r²SCAN+rVV10 gives one Ar atom in a-Zr₂Al₂O₇ (most stable site in a single supercell, center 1.58 Å from the nearest unperturbed host atom, shortest guest–host distance d(Ar–O) = 2.54 Å, static) (remark: a learned potential made the glass; bonds of the glass change) a Bader charge on Ar of -0.03 e, a Δr_max of the host atoms of 1.34 Å, a strain energy E_strain of the host glass of 1.34 eV and a strain energy still stored in the matrix after removal of the gas species of 0.91 eV.

r²SCAN predicts that the Sr_Zr–C_O complex in m-zirconia (charge +2, at a 3-fold site of O, C1 symmetry, local vibrational mode: the 3rd highest of 3) (remark: its lab check passed, but had no case like this; the structure may be metastable in r2SCAN) has a harmonic wavenumber of 856 cm⁻¹ and a harmonic frequency with ¹³C substituted for ¹²C at the defect C atom of 852 cm⁻¹.

r²SCAN gives a Ga atom (bonded to 4 O; 3.94 Å from the defect) at interstitial H (charge -1; as a hydroxyl; nearest metals Ga at 2.5 Å, Zn at 2.5 Å, Zn at 2.5 Å, Zn at 2.6 Å and Ga at 2.7 Å) in a-Ga-Zn-O (cation ratio Ga:Zn = 2:1) (remark: not checked against measurements; a learned potential made the glass; metals trap two of the electrons; includes a lasting rearrangement of the glass; without the cell's charged background, about 0.2 eV higher per unit of positive charge; with the core hole its sign may differ) an initial-state Ga 1s binding energy relative to the average for gallium in the defect-free film of -0.18 eV and a defect-induced initial-state shift in the Ga 1s binding energy of the same atom of -0.08 eV.

BEEF-vdW on rescaled rev-vdW-DF2 geometries gives inward diffusion of N at the Rh(100) surface (the most weakly bound atom of an adsorbed layer of 5.2 N atoms/nm² (3 per cell), with the others left on the surface, from its most stable site on the surface to that up to 2.15 Å deep) (remark: not checked against measurements) an overall classical barrier height (ZPE excluded) of 1.29 eV.

r²SCAN molecular dynamics predicts that one impact of a neutral 15 eV Ar atom on bare Ge(100), with buckled dimers (p(2×2)) (incident along the normal, aimed at a point 0.1 Å from the highest Ge atom, on a line that passes 0.10 Å from Ge at the top and 1.87 Å from Ge 1.6 Å below the top, slab at 0 K) (remark: the slab is thin for this impact; one trajectory, not a mean) has an E_kin of the remaining atoms at the final time step (543 fs) of 2.53 eV, a net potential energy gained by the end of the 543 fs simulation of 7.68 eV and an energy lost to the surrounding solid (modeled as damping) by the end of the simulation at 543 fs of 3.85 eV.

PBEsol on r²SCAN+rVV10 geometries predicts that a shorted capacitor of polar (Pca21) Hf0.5Zr0.5O2 (111) between Pt(111) electrodes (6 cation planes thick, ordered alloy, fcc Pt strained to fit the film, abrupt single-domain model, polarization counted from cubic fluorite, with 1/2 N added for each outermost cation at its top interface, polarized toward the top interface) (remark: not checked against measurements; an electrode reconstructed; an electrode reconstructed in the reference capacitor; includes any change in the interface's reconstruction) has a nitrogen addition energy measured from the stoichiometric interface, with an uncorrected N₂ reference at 0 K of 0.82 eV per N added.

r²SCAN gives amorphous InGaZnO₄ with one O atom replaced by Cl (avg. over sites) (remark: a learned potential made the glass; not checked against measurements; some of the neutral vacancies are shallow in r2SCAN, and may ionise in a larger cell) a Fermi level, counted upwards from the conduction band minimum, at which the ion takes two electrons and parts into a neutral O vacancy and a distant ion (charge +1) of 0.58 eV.

rev-vdW-DF2 gives the surface reaction HBr* + O* ⟶ OH* + Br* over a tetragonal MoSi₂(110) slab with Mo–Si termination (remark: this method missed its lab check) a ΔE‡ from the separately adsorbed reactants of 0.22 eV.

r²SCAN predicts that yttrium–gadolinium co-doped tetragonal ZrO₂ (P42/nmc), on 3.12% and 3.12% of cation sites respectively, with 1.56% of O sites vacant as compensation (unstressed, disorder represented by a single Zr₃₀YGdO₆₃ quasirandom cell) (remark: not checked against measurements) has a shortest cell edge in the pseudocubic setting of 5.111 Å, an intermediate pseudocubic lattice constant of 5.117 Å and a long-axis lattice parameter of the pseudocubic cell of 5.209 Å.

r²SCAN gives an In atom (bonded to 5 O; 3.69 Å from the defect) at an O vacancy with one H 4.0 Å away (charge -1; as H on metal; the missing O was bonded to 2 In and 2 Zn; the metals nearest to the vacant site are Ga at 1.6 Å, In at 1.6 Å, Zn at 2.1 Å, Ga at 3.2 Å and Zn at 3.4 Å) in a-InGaZnO (In:Ga:Zn = 3:1:1) (remark: not checked against measurements; a learned potential made the glass; it may ionize in a larger cell; metals trap two of the electrons, and in HSE06 such forms are almost never as stable as charge +1; without the cell's charged background, about 0.2 eV higher per unit of positive charge; with the core hole its sign may differ) an initial-state In 1s binding energy relative to the average for indium in the defect-free film of 0.30 eV and a defect-induced initial-state shift in the In 1s binding energy of the same atom of -0.15 eV.

r²SCAN predicts that the point defect Sᵢ in orthorhombic IrSi (iridium monosilicide) in Pnma (favoured position for S, neighbours 1 Si and 3 Ir, strong Si relaxation off the ideal lattice, S supplied by S₂ gas) (remark: not checked against measurements) has a dissolution energy neglecting zero-point vibrations of 2.27 eV and a zero-point-corrected energy of solution ΔE_sol of 2.33 eV.

r²SCAN+rVV10 gives an unsupported (110) slab of rutile TiO₂ (space group P42/mnm) containing 6 cation layers (2×1, bare, 1 Zr for Ti per cell (38 Å²), dopants in the topmost cation layer) (remark: this method missed its lab check) a segregation energy from the film's middle (negative if favorable) of 0.062 eV per Zr.

harmonic transition-state theory on rev-vdW-DF2 predicts that the reaction SiH2Cl2* → SiHCl2* + H* on Co/Si-terminated CoSi(100) precovered with 1.3 iPr-amd per nm² (1.56 nm² cell, iPr-amd: N,N'-diisopropylacetamidinate) (remark: this method missed its lab check on clean surfaces' barriers; it may split as it lands) has a lg(k_fwd/s⁻¹) at 200 °C of 11.0, a lg(k_fwd/s⁻¹) at 300 °C of 11.4 and a lg(k_fwd/s⁻¹) at 400 °C of 11.7.

r²SCAN+rVV10 predicts that the band of the antisymmetric N-C stretch of CH3 bonded to N (mixed with the rock of CH3 bonded to N; the 3rd highest in wavenumber of 3 such; 2 modes per cell) at the reacting site after the step Ti(NMe2)4 → Ti(NMe2)3* + NMe2* on Ru(0001) with no preadsorbed species (1.0 nm² per periodic cell) (remark: such values missed their lab check in r2SCAN+rVV10; the product may have lower forms) has a position of the band's lowest-lying mode in the harmonic approximation of 1032 cm⁻¹ and a position of the band's highest-lying mode in the harmonic approximation of 1042 cm⁻¹.

rev-vdW-DF2 gives CCHCHCHCC(ads) → CCHCHCHC(ads) + C(ads) on Pt(111) (remark: this method missed its lab check) a forward barrier E_a,fwd, referenced to the adsorbed reactant of 1.17 eV.

HSE predicts that the point defect Rh_Y in trigonal yttrium oxyfluoride (remark: less sure for a partly filled d or f shell; a charge may not be stable; the carriers may be the host's own; the host's gap may be too narrow) has a (3+/2+) CTL above the VBM of 0.14 eV, a (3+/2+) CTL below the CBM of 6.50 eV, a (2-/3-) CTL above the VBM of 5.82 eV, a (2-/3-) CTL below the CBM of 0.82 eV, a (3-/4-) CTL above the VBM of 6.03 eV and a (3-/4-) CTL below the CBM of 0.61 eV.

RPBE predicts that tetragonal W₅Si₃ (pentatungsten trisilicide) in I4/mcm (W₅Si₃-type crystal, [100] tensile test, cell otherwise free to relax) has a true tensile stress at 1% strain of 3.37 GPa, a true tensile stress at 2.5% strain of 7.88 GPa, a true tensile stress at 5% strain of 13.8 GPa, a true tensile stress at 7.5% strain of 17.7 GPa, a true tensile stress at 10% strain of 19.8 GPa and a true tensile stress at 12.5% strain of 20.7 GPa.

binary-encounter-Bethe (BEB) theory on Hartree-Fock orbitals with an ωB97M-V threshold gives gaseous Mg(OH)(acac) (name: (acetylacetonato)(hydroxo)magnesium) (remark: not checked against measurements) an electron-impact total ionization cross section (TICS) at 10 eV of 0.166 Å², an electron-impact total ionization cross section (TICS) at 12 eV of 0.581 Å², an electron-impact total ionization cross section (TICS) at 15 eV of 1.75 Å², an electron-impact total ionization cross section (TICS) at 20 eV of 4.99 Å², an electron-impact total ionization cross section (TICS) at 30 eV of 10.5 Å² and an electron-impact total ionization cross section (TICS) at 50 eV of 15.6 Å².

DD-PBE0 on r²SCAN geometries gives an extra Ru atom in amorphous CaMgSi2O6 (charge -1, Fermi level at mid-gap, mean over cells' lowest sites) (remark: not checked against measurements; a learned potential made the glass) an E_sol (ref. free Ru atom) of 0.03 eV.

PBE0-D3(BJ)//ωB97X-D3(BJ) gives the vapor-phase protonolysis (C5H5)Ru(CO)2Et + PH₃ → Ru(C₂H₅)(PH₂)(CO)₂ + CpH (remark: the same calculation in ωB97M-V missed its lab check on activation energies; the saddle lies below the separated products) a H(TS) − H(separated reactants) at 298 K on the singlet (S = 0) surface of 113.2 kJ mol⁻¹.

ωB97X-D3(BJ) gives the reaction CuI(g) + SiHCl₃(g) → Cu(SiCl₃)(g) + HI(g) a reaction entropy change ΔS at 298 K and a pressure of 1 bar of -2.6 J/(mol K) and a ZPE contribution to the enthalpy of reaction of -9.0 kJ mol⁻¹.

LAK ΔSCF on r²SCAN geometries gives an O atom (of a hydroxyl; neighbours Ga at 1.91 Å (which has 4 O), In at 2.23 Å (6 O); H at 0.995 Å; 1.0 Å from the defect) at interstitial H (charge -1; as a hydroxyl; nearest metals Ga at 2.3 Å, In at 2.7 Å, In at 2.8 Å, In at 2.9 Å and In at 3.1 Å) in a-In-Ga-O (cation ratio In:Ga = 3:1) (remark: a learned potential made the glass; metals trap two of the electrons, and in HSE06 such forms are almost never as stable as charge +1; includes a lasting rearrangement of the glass; without the cell's charged background, about 0.2 eV higher per unit of positive charge) an O 1s BE shift vs. mean O BE of the defect-free film of 0.71 eV.

PBEsol ΔSCF on r²SCAN+rVV10 geometries gives a Si atom (in C3H9Si; bonded to 3 C, and to O of the surface) of reacted SiMe3Cl (split into C3H9Si (on O) and Cl (on Zn)) on adsorbate-free wurtzite-type ZnO(10-10) (surface coverage 0.75 nm⁻²) (remark: its lab check passed, but had no case like this; other products may be lower) a binding energy E_b of the silicon 2p3/2 level with respect to the vacuum level of the surface without adsorbates (calibrated to one measured line) of 106.03 eV.

DD-r²SCAN gives the Hᵢ–Be_B complex in cubic boron arsenide (lowest-energy configuration for each charge state) (remark: the pair may not be bound; not checked against measurements) an algebraically smallest eigenvalue of P_ij, the elastic dipole tensor, in the -2 charge state with E_F at the valence-band edge (positive if the crystal expands) of 7.8 eV, an intermediate principal value of the elastic dipole tensor (positive = expansive) for charge state -2, Fermi level at the VBM of 9.1 eV and a largest eigenvalue of the defect force-dipole tensor at charge -2, with the Fermi level at the valence band edge (positive when the defect expands the lattice) of 16.1 eV.